LDA run on Ta2NiSi2 (C2/m, #12) finished: electronic DOS in a window of about ±0.2 eV centered on the Fermi energy = 0.203 states/eV per atom